Computed values

half-Heusler NbIrGe, neutral Ge monovacancy (V_{Ge}), 48-atom simulation cell; GGA-PBEsol; net spin moment of the cell: 1.997 μB; largest spin moment on one atom: 0.125 μB
In2Se in P63/mmc, no. 194; DFT-LDA (remark: doubtful: it includes the strain energy of another functional's geometry); formation energy: -0.25 eV/atom
MgScIr4Ga2 in P4/mmm, no. 123, neutral Ga antisite on the Mg site (Ga_{Mg}), 32-atom simulation cell; DFT-LDA; density of states within about 0.4 eV of the Fermi level: 0.175 states/eV per atom
CdI2-type ZrTe2, vanadium-on-Zr substitution, on 1 of 9 sublattice sites; rev-vdW-DF2; substitution energy: 2.11 eV
SrZrPt2, (110) film, about 10 Å thick (on the ordered crystal's own axes); r²SCAN; density of states within about 0.2 eV of the Fermi level: 0.574 states/eV per atom
ZnIn2S4, Hg substituting for In (4-fold site) in a sheet, 1 in 8; HSE; calculated gap between filled and empty levels: 0.000 eV
Nb4MoGe3 (101) surface in I4/mcm, no. 140, film thickness 11.3 Å; HISS; calculated band gap: 0.00 eV
tavorite-type HFeSO5; r²SCAN+rVV10 (remark: not the ground state); largest spin moment on one atom: 4.122 μB [experiment: HFeSO5 (Pnma): ordered moment 4.55 μB (for Fe, 4.2 K, neutron powder diffraction)]